## gas-phase dissociative electron attachment e⁻ + BMe2Ph → BMe2 + Ph⁻
CCSD(T)//ωB97X-D3(BJ) results
remark: not checked against measurements
thermochemical threshold energy at 0 K: 3.89 eV

## Co(CO)3⁻ formation through loss of neutral CF3 in DEA to gaseous Co(CF3)(CO)3
ωB97M-V//ωB97X-D3(BJ) results
remark: not checked against measurements; far from the other functionals; the double hybrid and the other functionals disagree; a ground state's spin is unsure
thermochemical threshold energy at 0 K: 0.80 eV

## gas-phase dissociative electron attachment e⁻ + La(OH)(OEt)2 → La(OH)(OEt) + OEt⁻
B2GP-PLYP-D3(BJ)//ωB97X-D3(BJ) results
remark: not checked against measurements
thermochemical threshold energy at 0 K: 3.00 eV

## gas-phase dissociative electron attachment e⁻ + BMe2(OPh) → BMe(OPh) + CH3⁻
B2GP-PLYP-D3(BJ)//ωB97X-D3(BJ) results
remark: not checked against measurements
thermochemical threshold energy at 0 K: 4.41 eV

## gas-phase dissociative ionization e⁻ + PH(NEtMe)2 → P(NEtMe)2⁺ + H + 2 e⁻
r²SCAN-D4//ωB97X-D3(BJ) results
remark: not checked against measurements
thermochemical threshold energy at 0 K: 8.44 eV

## gas-phase dissociative ionization e⁻ + SeMe(NEt2) → Se(NEt2)⁺ + CH3 + 2 e⁻
r²SCAN-D4//ωB97X-D3(BJ) results
remark: not checked against measurements
thermochemical threshold energy at 0 K: 9.42 eV

## gas-phase dissociative electron attachment e⁻ + Ti(NHMe)(NMe2)3 → Ti(NMe2)3⁻ + NHMe
PBE0-D3(BJ)//ωB97X-D3(BJ) results
remark: not checked against measurements; a ground state's spin is unsure
thermochemical threshold energy at 0 K: 3.37 eV

## the gas-phase dissociative electron attachment e⁻ + Y(OH)(OiPr)2 → Y(OH)(OiPr)⁻ + OiPr
ωB97M-V//ωB97X-D3(BJ) results
remark: not checked against measurements
thermochemical threshold energy at 0 K: 4.08 eV